SrIr2Ge2 (space group I4/mmm, #139), Pt_Ir, 1-in-10 replacement
functional: HISS
density of electronic states g(E) within roughly 0.4 eV on either side of the Fermi level: 0.204 states/eV per atom

Co4ZnAl5 (110) (space group P4/mmm, #123), 4.0 Å thick layer
functional: BEEF-vdW
vacuum work function: 4.86 eV

Au3Sb2 (space group Pbam, #55)
functional: HSE06
calculated E_g: 0.00 eV

AgCu (11-20) (space group R-3m, #166), 6.9 Å thick layer
functional: PBEsol
remark: doubtful
density of electronic states g(E) within roughly 0.2 eV on either side of the Fermi level: 0.281 states/eV per atom

AgNCO (space group R-3, #148), Cd_Ag, 8.33% Cd-doped
functional: B3LYP
remark: doubtful: the cell isn't fully relaxed
calculated largest energy gap near the Fermi level: 1.623 eV
calculated gap between the highest occupied and lowest unoccupied levels: 1.389 eV
net magnetic moment of the simulation cell (spin only): 1 μB
maximum local spin moment: 0.236 μB

SrHf2N3 (space group Immm, #71)
functional: r2SCAN+SOC
density of electronic states g(E) within roughly 0.4 eV on either side of the Fermi level: 0.253 states/eV per atom

PuAl4 (100) (space group Imma, #74), 4.4 Å thick layer
functional: r2SCAN
remark: not the ground state
magnetization M: 1.23 Bohr magnetons per atom

In8As3Sb5 (space group Cm)
functional: r2SCAN
ρ_calc: 5.567 g/cm3
mean nearest-neighbour distance: 2.719 Å
lattice parameter a: 14.99 Å
unit-cell edge length b: 4.524 Å
c lattice constant: 15.65 Å
interaxial angle β in the conventional cell: 100.1 degrees

BaV2CoO8 (space group P-3), (10-10) surface, 4.5 Å film
functional: HSE06
magnetization M: 0.08 Bohr magnetons per atom

Ge2C (100) (space group I-4m2, #119), 3.5 Å thick layer
functional: PBEsol
density of electronic states g(E) within roughly 0.2 eV on either side of the Fermi level: 0.396 states/eV per atom

BaGa2O4 (space group Ama2, #40), neutral Vac_Ba, vs. pure elements, 42 atoms/cell
functional: PET-OMat-S (machine-learned potential)
E_form: 8.66 eV

CoSn, (10-10) film, t ≈ 10 Å, outermost Sn atoms replaced with Si
functional: BEEF-vdW
remark: doubtful
vacuum work function: 4.94 eV

WV3Se8 (space group Cm, #8), sheet, 2-layer slab
functional: r2SCAN+rVV10
remark: doubtful
spin polarization near E_F: -12.85 %

Mg5ZnO6 (space group P4/mmm, #123), Au_Zn, 1-in-4 replacement
functional: DSH
remark: doubtful: the result may owe much to the strain of another method's geometry
calculated largest energy gap near the Fermi level: 1.865 eV

SrHfO3 (space group Pnma), Mg substituting for Hf, 1 in 8
functional: MS0
remark: doubtful: it includes the strain energy of another functional's geometry
substitution energy E_sub: 7.93 eV

Mg2Zn6S7Se (space group Pm, #6), P_S (site 1 of 7), 1-in-14 replacement
functional: DSH
remark: doubtful
calculated largest energy gap near the Fermi level: 1.748 eV
net magnetic moment of the simulation cell (spin only): 1 μB
maximum local spin moment: 0.399 μB

ScHfZnIn (space group P4mm)
functional: r2SCAN
calculated E_g: 0.00 eV

WMoS3Te (space group R3m, #160)
functional: DD-r2SCANH
calculated largest energy gap near the Fermi level: 0.787 eV
calculated gap between the highest occupied and lowest unoccupied levels: 0.787 eV

SrScAgTe3 (100) (space group P2_1/m, #11), 16.2 Å thick layer
functional: PBEsol
CBM depth below vacuum: 4.64 eV

Ti3V2N4 (space group C2/m)
functional: r2SCAN
volume: 10.0 Å^3/atom

Sc3Hf2ZrN6 (space group C2/m, #12)
functional: r2SCAN+SOC
calculated E_g: 0.00 eV

ZrTa3W8 (space group P3m1, #156)
functional: HSE06
calculated E_g: 0.00 eV

ordered Rb0.5K2.5P (space group P3m1, #156), Ge_P (next to 8 K and 3 Rb), 1-in-6 replacement
functional: HSE06
calculated gap between the highest occupied and lowest unoccupied levels: 0.169 eV
net magnetic moment of the simulation cell (spin only): 1 μB
maximum local spin moment: 0.271 μB

LaPtAl (space group Pnma)
functional: PBEsol
density of electronic states g(E) within roughly 0.4 eV on either side of the Fermi level: 0.568 states/eV per atom

B3 BeS, Ir_Be, 1-in-27 replacement
functional: HSE06
calculated largest energy gap near the Fermi level: 1.456 eV
calculated gap between the highest occupied and lowest unoccupied levels: 1.456 eV
net magnetic moment of the simulation cell (spin only): 3 μB
measured: undoped BeS (F-43m): band gap = 5.5 eV

Ba2CoN2, (001) film, approximately 13 Å thick, indexed in the ordered unit cell, with P on the outermost N sites
functional: PBEsol
density of electronic states g(E) within roughly 0.2 eV on either side of the Fermi level: 0.779 states/eV per atom
spin polarization near E_F: -7.81 %
maximum local spin moment: 1.355 μB

La3Pd2Ag (space group R-3c, #167), neutral Vac_La, 24-atom simulation cell
functional: r2SCAN+D3(BJ)-ATM
density of electronic states g(E) within roughly 0.4 eV on either side of the Fermi level: 0.835 states/eV per atom

Mg6Si2SO (space group C2/m, #12)
functional: MACE-MPA-0 (machine-learned potential)
elastic Debye temperature θ_D: 295.2 K

ScMn6Sn6 (space group P6/mmm, #191), Ge_Sn (site 3 of 3), 1-in-18 replacement
functional: PBEsol
net magnetic moment of the simulation cell (spin only): 37.14 μB
maximum local spin moment: 2.278 μB

SrB2PtO6 (space group R-3)
functional: TASK
remark: doubtful
calculated largest energy gap near the Fermi level: 3.398 eV

YScCu, (110) film, approximately 12 Å thick, indexed in the ordered unit cell, with Zn on the outermost Cu sites
functional: r2SCAN
calculated E_g: 0.00 eV

Ta2MoWIr6Co6 (space group Imm2)
functional: r2SCAN
remark: doubtful: the cells may be in different spin or electronic states, so their differences needn't come from the stated change
heat of formation: -0.24 eV atom⁻¹